First-principles data

Ga-Zn-O in the amorphous phase (Ga:Zn at. ratio 5:1), Zn atom (bonded to 5 O; to 4 O without the defect; 3.73 Å from the defect) at an O vacancy with one H 2.9 Å away (charge -1; as H on metal; the missing O was bonded to 3 Ga; the metals nearest to the vacant site are Ga at 1.5 Å, Ga at 1.6 Å, Ga at 2.1 Å, Ga at 3.1 Å and Ga at 3.5 Å); DFT-r2SCAN (remark: such values missed their lab check; a learned potential made the glass; metals trap two of the electrons); quadrupole coupling C_Q of ⁶⁷Zn: 12.1 MHz; field-gradient asymmetry η: 0.68
GaS monolayer on a polar single-layer CuBiP2S6 substrate, √3×√3 on 1×1 cells, rotated by 30°, the polar layer strained to fit; r2SCAN+rVV10 (remark: not checked against measurements); biaxial strain of the CuBiP2S6 layer: -0.89 %; magnitude of the electrostatic potential step across a lone CuBiP2S6 layer on this lattice: 0.279 V; biaxial strain of the GaS layer: 0.00 %
In-Zn-O in the amorphous phase (In:Zn at. ratio 1:5), Zn atom (bonded to 4 O; 3.99 Å from the defect) at interstitial H (charge -1; as a hydroxyl; nearest metals Zn at 2.4 Å, Zn at 2.5 Å, Zn at 2.7 Å, Zn at 2.8 Å and In at 2.8 Å); DFT-r2SCAN (remark: such values missed their lab check; a learned potential made the glass; it may ionize in a larger cell; metals trap two of the electrons, and in HSE06 such forms are almost never as stable as charge +1; includes a lasting rearrangement of the glass); quadrupole coupling C_Q of ⁶⁷Zn: 24.6 MHz; field-gradient asymmetry η: 0.45
Si3Ti5 (P63/mcm), calcium at the silicon position (CaSi); DFT-r2SCAN (remark: not checked against measurements); solution energy (against bulk Ca and bulk Si): 6.26 eV
stibnite S3Sb2, hafnium at the antimony position (HfSb), Wyckoff 4c, CN = 5 (S), d_avg = 2.70 Å; r2SCAN+rVV10; distance from the Hf atom to its nearest neighbour, S (charge +1): 2.49 Å; displacement of the Hf atom from the lattice site (charge +1): 0.15 Å; distance from the Hf atom to its nearest neighbour, S (charge -1): 2.60 Å; displacement of the Hf atom from the lattice site (charge -1): 0.30 Å
bare Al(111), ordered monolayer of the carboxylic acid C5H10O2 (R-COOH → RCOO* + ½ H2, R = butyl), 3.63 molecules per nm², 1 per cell; optB88-vdW on rev-vdW-DF2 geometries (remark: not checked against measurements; a thicker slab binds a little more weakly); reaction energy per molecule (from the uncoated surface and the gas, negative if favourable): -2.35 eV
reaction Ni(CH2CHCH)* → Ni* + CH2CHCH* on Ni-terminated δ-Ni2Si(100) (axes b < a < c) precovered with 8.6 SiCl per nm², A = 1.05 nm²; RPBE//rev-vdW-DF2 (remark: the layer rearranges into a lower form than its reference; the surface itself rearranges; the layer rearranges into a higher form than its reference, and a lower one may exist; the layer has a lower arrangement that the search missed; the barrier may be far too high, as the path may not begin at the reactant's lowest pose; the saddle has no imaginary mode on a rigid slab); reverse activation barrier from the separately adsorbed products: 0.74 eV
amorphous HfO2 on amorphous In2O3, Hf atom (bonded to 6 O at 2.02 to 2.23 Å; 3.3 Å from the defect's centre; 0.6 Å into the amorphous HfO2 from the interface) at an O vacancy with added N (charge +5; 1.6 Å into the amorphous In2O3 from the interface) in a stack; PBEsol ΔSCF on HSE06 geometries (remark: atoms' shifts narrowly missed their lab check; one small model of the interface; includes a wider rearrangement of the stack; atoms move off their sites; the frozen core made Hf's shifts 21% too large in test molecules); core-level Hf 4f binding-energy shift (relative to the same atom without the defect): 0.54 eV; initial-state part of the Hf 4f shift (relative to the same atom without the defect): 0.56 eV; final-state (screening) part of the Hf 4f shift (relative to the same atom without the defect): -0.02 eV
wurtzite AlN (P63mc), Zn on Al's site, charge 0, spin 1/2, about C3v symmetry, nucleus: N with 3 Al at 1.90 Å and 1 Zn at 2.23 Å, with the most spin; DFT-HSE06; isotropic ¹⁴N hyperfine coupling a: 18.4 MHz; axial ¹⁴N hyperfine coupling b (A∥ = a + 2b): 29.7 MHz; quadrupole coupling eQVzz/h of ¹⁴N: 5.37 MHz; field-gradient asymmetry η: 0.00; net spin on the atom (in its Voronoi cell): 0.621 electrons; net s spin on the atom (in its PAW sphere): 0.015 electrons
CoCl2 on Al/Co-terminated CoAl(110) with 6.6 preadsorbed CH3 per nm², A = 0.91 nm²; rev-vdW-DF2 (remark: this method missed its lab check on clean surfaces; the layer rearranges into a higher form than its reference, and a lower one may exist; it may split as it lands); change in adsorption energy from the clean surface (positive if weaker): 0.93 eV
amorphous Ga-Zn oxide (Ga:Zn = 1:2), O atom (bonded to 4 Zn; 3.13 Å from the defect) at an O vacancy (charge +2; the missing O was bonded to 1 Ga and 2 Zn; nearest metals Zn at 2.0 Å, Ga at 2.0 Å, Zn at 2.2 Å, Ga at 3.2 Å and Zn at 3.2 Å); DFT-r2SCAN (remark: not checked against measurements; a learned potential made the glass; includes a lasting rearrangement of the glass; without the cell's charged background, about 0.2 eV higher per unit of positive charge; with the core hole its sign may differ); initial-state O 1s binding-energy shift (relative to its element's mean in the defect-free film): 0.32 eV; initial-state O 1s binding-energy shift (relative to the same atom without the defect): -0.03 eV
Ga-Zn-O in the amorphous phase (Ga:Zn at. ratio 1:5), Zn atom (bonded to 3 O and 1 H; to 4 O without the defect; 1.68 Å from the defect) at an O vacancy holding one H (charge +1; as H on metal; the missing O was bonded to 1 Ga and 2 Zn; nearest metals Zn at 1.7 Å, Zn at 1.8 Å, Ga at 2.9 Å, Zn at 3.0 Å and Zn at 3.5 Å); DFT-r2SCAN (remark: not checked against measurements; a learned potential made the glass; without the cell's charged background, about 0.2 eV higher per unit of positive charge; with the core hole its sign may differ); initial-state Zn 1s binding-energy shift (relative to its element's mean in the defect-free film): 0.76 eV; initial-state Zn 1s binding-energy shift (relative to the same atom without the defect): 0.31 eV
aqueous conversion of [Zr(C6H12NO3)(OH)(H2O)] (distorted octahedral, singlet, ligand bound by 3 alcohol O and 1 amine N) to [Zr(C6H13NO3)(OH)2] (octahedral, singlet, ligand bound by 2 alcohol O, 1 alcohol OH and 1 amine N, protonated at coordinated alcohol O), balanced by liquid water; ligand, in any protonation state: triethanolamine; PBE0-D3(BJ)/SMD//B3LYP-D4 with no outer waters (remark: not checked against measurements); standard Gibbs energy change at 25 °C: -6.8 kJ/mol
SiO2 with an underlying Si3N4 layer, Si atom (bonded to 4 N at 1.64 to 1.84 Å; 1.6 Å from the defect's centre; 3.9 Å into the amorphous Si3N4 from the interface) at an N dangling bond (backed by two Si) (charge -1; 4.4 Å into the amorphous Si3N4 from the interface) in a stack; r2SCAN ΔSCF on HSE06 geometries (remark: atoms' shifts narrowly missed their lab check; one small model of the interface; the frozen core made Si's shifts 12% too large in test molecules); core-level Si 2p binding-energy shift (relative to the same atom without the defect): -1.37 eV
Mg/Ti co-substituted wurtzite AlN with cation-site fractions of 8.33% Mg and 8.33% Ti, (0001)-oriented film at -1% biaxial strain, single Al40Mg4Ti4N48 special quasirandom structure, lowest unconstrained polarization-switching path found for 48 formula units; r2SCAN+rVV10 (remark: not checked against measurements); switching barrier: 83.5 meV per formula unit
acidic Si–O hydrolysis (cluster: Si(OH)2F-OSi(OH)3, model for: SiO2, etchant: aq. H3O⁺), 2 additional explicit water molecules, 1 M etchant, associative pathway, not the lowest path found; ωB97M-V/SMD//B3LYP-D4 (remark: this method missed its lab check; probably too high, as the hydronium must stay beside the bond); Gibbs energy barrier at 25 °C (largest rise from the reactants or any minimum reached first): 83.7 kJ/mol
gaseous Y(NEtMe)2(OH)⁻, doublet, anion of: bis(ethylmethylamido)(hydroxo)yttrium; ωB97X-D3(BJ); Hirshfeld charge on the Y atom: 0.22 e; Hirshfeld charge on each ethylmethylamido ligand: -0.43 e; Hirshfeld charge on the hydroxo ligand: -0.36 e; Hirshfeld spin population on the Y atom: 0.86; Hirshfeld spin population on each ethylmethylamido ligand: 0.07; Hirshfeld spin population on the hydroxo ligand: 0.01
a-SiO2 with 4.1 F/nm², etch step (*O)3SiF + Cl2(g) → (*O)2SiClF + *OCl (Cl2 breaking the Si-O back bond), Si site with initial d(Si–F) = 1.56 Å and d(Si–O) = 1.61, 1.62, 1.63 Å, 1.45 nm² supercell; r2SCAN+rVV10 (remark: one patch of a glass that a learned potential made; one site of one small amorphous model; the surface is metastable, as it has a lower form); Bader charge of the reacting Si atom at the transition state: 3.30 e; Bader charge of the reacting O atom at the transition state: -1.26 e
interstitial H in amorphous Sn-Zn oxide (Sn:Zn = 1:2), 154-atom sample no. 2, Fermi level at the conduction band minimum, against ½H2; HSE06 (relaxed in HSE06) (remark: a learned potential made the glass; not checked against measurements; corrected for the glass's own relaxation); formation energy at the most stable site (charge +1): -1.20 eV
the reaction CH3OH* → CH3O* + H* on Ru(0001) precovered with 9.8 CO per nm², 1.02 nm² cell; harmonic transition-state theory on optB88-vdW//rev-vdW-DF2 (remark: the same calculation in rev-vdW-DF2 missed its lab check on clean surfaces' barriers; the barrier may be too high, as the path starts above the reactants' lowest state); log10 of the forward rate constant in s⁻¹ (200 °C): 2.9; log10 of the forward rate constant in s⁻¹ (300 °C): 4.7; log10 of the forward rate constant in s⁻¹ (400 °C): 6.0; log10 of the backward rate constant in s⁻¹ (300 °C, per site at unit coverages): 0.6
Al(CH3)3I(a) → Al(CH3)3(a) + I(a) on Al-terminated Al3Ta(110) predosed to a coverage of 8.6 C atoms/nm², A = 1.4 nm²; optB88-vdW//rev-vdW-DF2 (remark: the same calculation in rev-vdW-DF2 missed its lab check on clean surfaces' barriers; the layer has a lower arrangement that the search missed; the surface itself rearranges; counts from the reactant's rearranged layer; may include a further rebuilding of the surface; the saddle is mainly another motion than the bond's breaking; the clean surface's value is doubtful); energy of the transition state less that on the clean surface, both relative to the gas: -0.85 eV
AlClF* → AlCl* + F* on the Al-terminated D0₂₃ ZrAl3(110) surface; RPBE//rev-vdW-DF2; activation barrier from the adsorbed reactant: 0.47 eV
interface model of orthorhombic Hf0.5Zr0.5O2(100) on a-SiO2, O atom (bonded to 1 H at 0.96 Å, 1 Si at 1.80 Å and 1 Zr at 2.25 Å; bonded to the added H; 0.8 Å into the amorphous SiO2 from the interface) at interstitial H (charge +1; 1.0 Å into the amorphous SiO2 from the interface) in a stack; HSE06 ΔSCF (remark: atoms' shifts narrowly missed their lab check; one small model of the interface; the alloy is an ordered stand-in); core-level O 1s binding-energy shift (relative to the same atom without the defect): 1.85 eV
SiI2CH3* → SiICH3* + I* on C49 TiSi2(021) (Si-terminated, a < c < b setting); r2SCAN+rVV10//rev-vdW-DF2 (remark: not checked against measurements); reaction energy (each species adsorbed separately): -0.87 eV
amorphous In-Ga-Zn oxide (In:Ga:Zn = 3:1:1), O atom (neighbours In at 2.12 Å (which has 5 O), In at 2.21 Å (4 O), In at 2.23 Å (6 O), In at 2.24 Å (6 O); 2.43 Å from the defect) at an O vacancy with one H 3.0 Å away (charge 0; as H on metal; the missing O was bonded to 2 In, 1 Ga and 1 Zn; the metals nearest to the vacant site are In at 2.0 Å, In at 2.1 Å, In at 2.5 Å, Zn at 2.6 Å and Ga at 3.2 Å); HSE06 on r2SCAN geometries (remark: a learned potential made the glass; this form is never the stable one in HSE06); net s spin on the atom (in its PAW sphere): 0.007 electrons; net p spin on the atom (in its PAW sphere): 0.067 electrons
Ti on Hf's site near the interface of monoclinic HfO2(001) on amorphous SiO2, site 0.8 Å inside monoclinic HfO2, counted from interface 2, coordinated to 7 O; DFT-HSE06 (remark: one site in one model; shallow levels aren't counted); stable charge with the Fermi level at the VBM of monoclinic HfO2: 0.00 e; stable charge with the Fermi level at the CBM of monoclinic HfO2: -1 e
P at the Rh(111)/TiN(001) coincidence interface, interfacial solute density of one atom per 1.00 nm², 16:11 surface cells in coincidence at 4.3°, TiN side strained by 2.4% and -0.8%; DFT-r2SCAN (remark: this method missed its lab check; an idealized interface, with no sites tried inside the TiN; the host has moments that may be an artifact); Rice-Wang change in the work of separation per solute atom (negative if embrittling) (solute on the Rh fracture surface): -0.91 eV; change in the work of separation per area (solute on the Rh fracture surface): -0.15 J/m²
surface reaction SiH4* → SiH3* + H* on silicon-terminated NbSi2(10-12) precovered with 7.8 CH3/nm², A = 1.53 nm²; harmonic transition-state theory on optB88-vdW//rev-vdW-DF2 (remark: the same calculation in rev-vdW-DF2 missed its lab check on clean surfaces' barriers; the surface itself rearranges; the layer rearranges into a higher form than its reference, and a lower one may exist; may include a further rebuilding of the surface); log10 of the forward rate constant in s⁻¹ (200 °C): 13.0; log10 of the forward rate constant in s⁻¹ (300 °C): 13.1; log10 of the forward rate constant in s⁻¹ (400 °C): 13.1; log10 of the backward rate constant in s⁻¹ (300 °C, per site at unit coverages): 7.6
a-InGaZnO4 model prepared by cooling at 3 K/ps, H atom (neighbours Ga at 1.61 Å (which has 3 O), In at 2.02 Å (4 O); nearest O at 2.40 and 2.51 Å) at an O vacancy with one H 4.1 Å away (charge 0; as H on metal; the missing O was bonded to 1 In, 1 Ga and 1 Zn; the metals nearest to the vacant site are In at 2.2 Å, Zn at 2.3 Å, In at 2.5 Å, Zn at 2.5 Å and Zn at 3.2 Å); DFT-r2SCAN (remark: not checked against measurements; a learned potential made the glass; the structure isn't a minimum in HSE06; it may ionize in a larger cell; this form is never the stable one in HSE06); isotropic ¹H hyperfine coupling: 14.6 MHz; principal ¹H hyperfine value (smallest in size): 13.5 MHz; principal ¹H hyperfine value (middle in size): 14.0 MHz; principal ¹H hyperfine value (largest in size): 16.4 MHz
4H-CSi, complex formed by vanadium at the silicon position and boron at the silicon position, 4H polytype, charge -1, spin 1/2, on the hexagonal site of Si and the quasi-cubic site of Si, about C1 symmetry, nucleus: C with 3 Si at 1.87 to 1.88 Å and 1 V at 2.02 Å, 2.02 Å from the atom with the most spin; DFT-HSE06; principal ¹³C hyperfine value (smallest in size): -18.2 MHz; principal ¹³C hyperfine value (middle in size): -19.9 MHz; principal ¹³C hyperfine value (largest in size): -21.5 MHz; core-polarization part of the isotropic ¹³C hyperfine coupling: 2.88 MHz
Ir (Fm-3m), brittle cleavage along a (111) sheet of La solutes occupying Ir lattice sites, Γ_La = 3.91 nm⁻² (1 per 4 primitive 2D cells), cell charge q = 0, cleaved between atomic planes spaced by 2.22 Å; DFT-r2SCAN (remark: r2SCAN probably overstates the clean faces' magnetism); traction (at a rigid opening of 0.25 Å): 25.5 GPa; traction (at a rigid opening of 0.45 Å): 30.2 GPa; traction (at a rigid opening of 0.65 Å): 28.5 GPa; traction (at a rigid opening of 0.9 Å): 23.3 GPa; traction (at a rigid opening of 1.4 Å): 12.9 GPa; traction (at a rigid opening of 2.2 Å): 4.21 GPa
amorphous Ta2O5 bearing 4.7 OH groups per square nanometer, surface O atom (bonded to 2 Ta, and to Ta of the adsorbate; 1.8 Å below the adsorbate-free surface's top heavy atom) beside the adsorbed product of the step O-H* + Ta(NMe2)5 → O-Ta(NMe2)4* + HNMe2, coverage 0.79 × 10¹⁴ cm⁻²; HSE06 ΔSCF on r2SCAN+rVV10 geometries (remark: its lab check passed, but had no case like this; one small patch, and a learned potential made the glass; the surface is metastable, as it has a lower form; the product may have lower forms); core-level O 1s binding energy (from the vacuum level of the adsorbate-free surface, calibrated to one measured line): 535.32 eV; core-level O 1s binding-energy shift (relative to the substrate's own line): 0.00 eV